First-principles data

Task: estimate the HSE06 result for an O vacancy in the interfacial region of orthorhombic Hf0.5Zr0.5O2(100) on amorphous Al2O3 (0.8 Å into the orthorhombic Hf0.5Zr0.5O2 from interface 1, at a site bonded to 1 Al + 1 Hf + 1 Zr, Fermi level at the VBM of orthorhombic Hf0.5Zr0.5O2, against O2 molecules) (remark: one site in one model; not checked against measurements).
Answer: formation energy (charge +2) -2.74 eV, formation energy (charge +1) 1.75 eV and formation energy (charge 0) 6.38 eV

Q: What does r²SCAN on r²SCAN+rVV10 geometries give for the adsorbed product of the step SiH2Cl* → SiH2* + Cl* (earlier: SiH2Cl2 dissociates at its bond to Cl) on bare Co(0001) slab (at a coverage of 1.19/nm²) (remark: the product may have lower forms)?
A: The work function with the adsorbate is 4.69 eV.

Q: What does HSE06 give for vanadium (V, which isn't a vacancy) on Si's site in Si2N2O in Cmc21 (in its lowest form at each charge) (remark: the supercell may bias an open shell's anisotropy; not checked against measurements)?
A: The slope of the formation energy with tensile biaxial strain in the (001) plane (charge -1, Fermi level at the valence band top) is -207 meV/% and the slope of the formation energy with tensile strain under uniaxial stress along [100] (charge -1, Fermi level at the valence band top) is -115 meV/%.

Task: estimate the r2SCAN result for a single N atom inserted into amorphous Ru72B28 (in one cell, at the highest saddle of the easiest endless path, with nearby atoms Ru 1.90, Ru 1.92, Ru 2.00, Ru 2.03, B 2.05 Å away, without zero-point energy) (remark: not checked against measurements; for H in metallic glasses such barriers are mostly above the measured ones; a learned potential made the glass).
Answer: activation energy of permeation (per atom, from N2 gas) 1.95 eV

Task: estimate the r2SCAN result for the C-H pair (C_O–H_i) in β-Ga2O3 (O site with Ga coordination number 3 and average bond distance 1.91 Å, supercell moment 0 μB for charge +3, 1 μB for charge +2, metastable atomic arrangement for charge +3) (remark: it has rearranged away from the named sites; one charge is never the lowest (negative U); from an extrapolated curve; such values missed their lab check).
Answer: relaxation energy (charge +2, from the geometry of charge +3) 3.20 eV

Task: estimate the RPBE on rescaled r²SCAN geometries result for a free-standing 0.66 nm thick (100) film of TaN in Fm-3m (3 atomic layers) (remark: this method missed its lab check on elements' work functions).
Answer: work function 3.25 eV

Q: What does PBEsol give for Ru-site Ta at the [1-10] symmetric tilt Σ3 (111) grain boundary in CsCl-type RuAl (0.62 nm² per solute atom) (remark: not checked against measurements)?
A: The segregation energy from a substitutional site in bulk RuAl (negative if bound) (most stable site) is -0.51 eV.

Task: estimate the PBEsol ΔSCF on HSE06 geometries result for a Ge atom (bonded to 3 Ge at 2.55 to 2.64 Å; 0.0 Å from the defect's centre; 0.3 Å into the amorphous GeO2 from the interface) at a Ge dangling bond (backed by three Ge) (charge -1; 0.3 Å into the amorphous GeO2 from the interface) in a stack of GeO2-covered Ge(001) (model #2) (remark: atoms' shifts narrowly missed their lab check; one small model of the interface; includes this model's interface dipole).
Answer: core-level Ge 2p binding-energy shift (relative to the mean line inside the Ge without the defect) -0.63 eV, initial-state part of the Ge 2p shift (relative to the mean line inside the Ge without the defect) -0.83 eV and final-state (screening) part of the Ge 2p shift (relative to the mean line inside the Ge without the defect) 0.20 eV

Q: What does HSE06 ΔSCF on r²SCAN+rVV10 geometries give for a C atom (bonded to H and 2 C) of intact adsorbed hexafluoroacetylacetone (enol) on bare InP(110) (coverage 0.68 per nm²) (remark: its lab check passed, but had no case like this)?
A: The core-level C 1s binding energy (from the vacuum level of the adsorbate-free surface, calibrated to one measured line) is 289.07 eV.

Task: estimate the HSE06 on r²SCAN geometries result for an extra Mo atom in amorphous Ge2As3Se5 (charge +1, Fermi level at mid-gap, mean over cells' lowest sites) (remark: not checked against measurements; a learned potential made the glass; the guest binds to a flaw of the glass in some cells).
Answer: solution energy (against a free Mo atom) -4.56 eV

Q: What does HSE06 on r²SCAN+rVV10 geometries give for hexagonal 2H-MoSe2 (P63/mmc) with Se sites 2.08% occupied by I (6.7×10²⁰ dopants/cm³) (bulk layered compound, periodic impurities in the neutral charge state, lattice vectors from r2SCAN+rVV10 before doping, SOC off) (remark: not checked against measurements; its carriers are neither clearly free nor bound; the conduction band edge is ill-defined)?
A: The shift on doping of the lowest level into which the conduction band edge splits (majority spin) is -0.367 eV, the spectral weight of the lowest level into which the conduction band edge splits (majority spin) is 25 %, the shift on doping of the second-lowest level into which the conduction band edge splits (majority spin) is -0.011 eV and the spectral weight of the second-lowest level into which the conduction band edge splits (majority spin) is 67 %.

Task: estimate the DD-r²SCAN result for the C-N pair (C_O–N_O) in sapphire (Al2O3) (ground-state configuration in each charge state) (remark: the spin is unsure; not checked against measurements).
Answer: transition level above valence band (+1/0) 4.61 eV, pressure coefficient of the transition level's height above the valence band (+1/0) -3 meV/GPa and pressure coefficient of the transition level's depth below the conduction band (+1/0) 53 meV/GPa

Task: estimate the HSE06-D3(BJ)//r²SCAN+rVV10 with a CCSD(T) cluster correction result for the etch step (*Ge)2(*GeI)GeI + HF(g) → (*Ge)2(*GeI)GeF + HI(g) (HF replacing I) on Ge(100)(2×1)-I, one I atop each dimer atom (periodic surface cell, 1.28 nm² in area) (remark: not checked against measurements).
Answer: adsorption energy before reaction (negative if bound) -0.16 eV, reaction energy (from the separated reactants to the separated products) 0.74 eV, reaction energy (from the separated reactants to the adsorbed products, before desorption) 0.35 eV and desorption energy of the gaseous product 0.39 eV

Q: What does HISS give for Si dangling-bond defect backed by Ge, O and Si, one each, near the interface of HfO2/SiO2 on Si0.75Ge0.25(001) strained to Si (0.6 Å into the Si0.75Ge0.25 from interface 1, the upper (001) face of Si0.75Ge0.25 against SiO2, total charge 0, reaction: Si-H + H2S → Si-SH + H2) (remark: one path at one site in one model; the molecule starts bonded to another atom; an end point may not be fully relaxed; the reactants have a lower arrangement; the products have a lower arrangement; not checked against measurements)?
A: The reaction energy (final less initial state) is 1.23 eV.

Task: estimate the PBEsol ΔSCF on r²SCAN+rVV10 geometries result for an Al atom (in C4H10AlO; bonded to O and C, and to 2 N and 2 Ti of the surface) of the adsorbed product of the step AlMe2(OiPr) → AlMe(OiPr)* + Me* on bare TiN(100) (coverage 0.86 per nm²) (remark: its lab check passed, but had no case like this; the program warned about the relaxation's electronic state; its calibration, in a metal, may not carry over; the product may have lower forms).
Answer: core-level Al 2p3/2 binding energy (from the Fermi level, calibrated to one measured line) 73.94 eV

Q: What does harmonic transition-state theory on optB88-vdW//rev-vdW-DF2 give for the step SiH4* + F* → SiH3* + HF* on Si-terminated TaSi2(10-12) at a pre-existing F coverage of 15.7 per nm² (slab area 1.53 × 10⁻¹⁴ cm² per cell) (remark: the same calculation in rev-vdW-DF2 missed its lab check on clean surfaces' barriers; the surface itself rearranges; the layer rearranges into a lower form than its reference; an adsorbed state may be short-lived; it may split as it lands; the layer rearranges into a higher form than its reference, and a lower one may exist; the layer has a lower arrangement that the search missed; the search may have missed a lower arrangement of the layer; may include a further rebuilding of the surface; a lower path, on which other bonds change too, may exist)?
A: The log10 of the forward rate constant in s⁻¹ (200 °C, per site at unit coverages) is -21.5, the log10 of the forward rate constant in s⁻¹ (300 °C, per site at unit coverages) is -15.8 and the log10 of the forward rate constant in s⁻¹ (400 °C, per site at unit coverages) is -11.7.

Task: estimate the r²SCAN+rVV10 result for the etch step (*O)2SiF2 + CHF3(g) → (*O)SiF3 + *OCHF2 (CHF3 breaking the Si-O back bond; once the site has reacted with 1 HF) on amorphous SiO2 with 4.1 × 10¹⁴ F atoms/cm² (attack on the 1.60 Å bond of the Si with pre-reaction bonds to F (1.56, 1.57 Å) and O (1.60, 1.60 Å), in a cell of 1.45 nm²) (remark: one patch of a glass that a learned potential made; one site of one small amorphous model; the surface is metastable, as it has a lower form; so low a frequency is only rough).
Answer: lower bound on the transition state's imaginary frequency 158 cm-1

Task: estimate the PBE0-D3(BJ)/SMD//B3LYP-D4 result for the wet-etch step in which aqueous H2O2 breaks the Hf-O bond of the HfO2 cluster model HfF3-OHf(OH)3 while keeping its own O-O bond (plus 3 explicit H2O, etchant conc. 1 M, route beginning with attachment of the incoming group to the metal) (remark: this method missed its lab check; the change with temperature is unreliable; the metal has fewer neighbors than in many solids, so may react far more easily than its film; the metal may hold too few waters; ωB97M-V's barriers on metals are below measured ones; forms with a further bridge, which can be much lower, were left out).
Answer: log10 of the Eyring rate per bond in s⁻¹ (80 °C, 1 mol/L of etchant) 4.5

Q: What does r²SCAN with HSE06 band edges give for a substitutional Zn impurity at the Ga site in cubic ordered Ga0.875Al0.125As in #216 (ordered alloy, 24g, 4 As first neighbours averaging 2.46 Å, elemental-reservoir limit with zero chemical potential offsets) (remark: not checked against measurements)?
A: The formation energy with Fermi level in mid gap is 0.32 eV and the most stable charge with Fermi level in mid gap is -1 e.

Q: What does rev-vdW-DF2 give for the reaction TiCp2* → Ti(cyclo[CCHCHCHCH])(Cp)* + H* on Si/Ti-terminated C54-TiSi2(131) (axes a < b < c) (remark: this method puts whole depositions too far uphill; an adsorbate's ring lies on the surface, and has nearly left its metal)?
A: The reaction energy (each species adsorbed separately) is 0.03 eV.

Q: What does vdW-DF2 give for Ti(OiPr)4 adsorbed on W(110), with half a layer of O in threefold hollows (2×1) (associative (non-dissociative) adsorption at 0.59 nm⁻²)?
A: The shortest bond from adsorbate O to surface W is 2.20 Å.

Task: estimate the LAK on r²SCAN geometries result for an O atom (bonded to 3 Ga and 1 Zn; 3.84 Å from the defect) at an O vacancy (charge +2; the missing O was bonded to 2 Ga and 1 Zn; nearest metals Zn at 1.8 Å, Ga at 2.0 Å, Ga at 2.4 Å, Ga at 3.0 Å and Zn at 3.2 Å) in amorphous gallium zinc oxide with an atomic Ga:Zn ratio of 1:1 (remark: such values missed their lab check; a learned potential made the glass; the sign means little, as η is near 1).
Answer: quadrupole coupling C_Q of ¹⁷O 2.31 MHz

Q: What does r2SCAN give for an O atom (bonded to 1 In and 3 Zn; 3.31 Å from the defect) at an O vacancy (charge +2; the missing O was bonded to 2 In and 1 Zn; nearest metals Zn at 2.3 Å, In at 2.3 Å, In at 2.8 Å, In at 3.1 Å and In at 3.2 Å) in amorphous In-Ga-Zn oxide (In:Ga:Zn = 2:1:3) (remark: such values missed their lab check; a learned potential made the glass)?
A: The quadrupole coupling C_Q of ¹⁷O is -1.60 MHz and the field-gradient asymmetry η is 0.88.

Task: estimate the r2SCAN result for Mo substituting for Si at the coincidence interface of Si-terminated CoSi2(111) with Ru(0001) (substituting on the most compressed Si site, one solute atom per 0.86 nm², matched at 7:13 surface cells, rotated by 5.2°, Ru strained by 2% and 2%) (remark: not checked against measurements; an idealized interface, with no sites tried inside the Ru).
Answer: segregation energy from a substitutional site in bulk CoSi2 (negative if bound) 1.27 eV